Simulation summary

[PBEsol] cubic Rb2AgLaCl6 [No. 225], biaxially strained by +0.75% in the (110) plane: energy relative to the unstrained cell = 0.244 meV/atom, mean in-plane stress, positive in tension = 0.209 GPa
[SevenNet-0 (machine-learned potential)] hexagonal Cu2GaFeO4 [No. 187], shear strain of +0.75% between the [1-100] and [0001] directions: energy relative to the unstrained cell = 0.038 meV/atom, shear stress = 0.140 GPa
[PET-OMat-S (machine-learned potential)] cubic niobium-three-tin, biaxially strained by -3% in the (110) plane: energy relative to the unstrained cell = 21.08 meV/atom, mean in-plane stress, positive in tension = -6.878 GPa
[PET-OMat-S (machine-learned potential)] Nb2TiN3 [Immm], -1.5% biaxial strain in the (100) plane: energy relative to the unstrained cell = 7.394 meV/atom, mean in-plane stress, positive in tension = -7.560 GPa
[r2SCAN] monoclinic Pb4SSe2Te [No. 12], biaxially strained by +0.75% in the (001) plane: energy relative to the unstrained cell = 0.953 meV/atom, mean in-plane stress, positive in tension = 0.696 GPa
[PET-OMAD-S (machine-learned potential)] tetragonal AgSe [No. 87], +2.4% axial strain along [001] at fixed cross-section: energy relative to the unstrained cell = 5.764 meV/atom, uniaxial stress, positive in tension = 3.164 GPa
[MACE-MPA-0 (machine-learned potential)] orthorhombic TaWMo4CuIr [No. 25], biaxially strained by +2% in the (010) plane: energy relative to the unstrained cell = 17.78 meV/atom, mean in-plane stress, positive in tension = 8.750 GPa
[MACE-MPA-0 (machine-learned potential)] tetragonal YCoGa5 [No. 123], biaxially strained by +0.75% in the (001) plane: energy relative to the unstrained cell = 0.984 meV/atom, mean in-plane stress, positive in tension = 1.192 GPa
[PET-OMAD-S (machine-learned potential)] tetragonal Zr5TaSi4 [No. 83], biaxially strained by +1.2% in the (001) plane: energy relative to the unstrained cell = 3.528 meV/atom, mean in-plane stress, positive in tension = 2.641 GPa
[PET-MAD-S 1.6+D3(BJ) (machine-learned potential)] monoclinic W4S3Se5 [No. 6], biaxially strained by +0.8% in the (001) plane: energy relative to the unstrained cell = 2.071 meV/atom, mean in-plane stress, positive in tension = 2.084 GPa
[PBEsol] orthorhombic CdHgS2 [No. 33], biaxially strained by +1.5% in the (001) plane: energy relative to the unstrained cell = 3.313 meV/atom, mean in-plane stress, positive in tension = 1.409 GPa
[r2SCAN] orthorhombic Cr4Fe2AlGa [No. 59], -3% biaxial strain parallel to (010), zero out-of-plane strain (remark: doubtful): energy relative to the unstrained cell = 40.99 meV/atom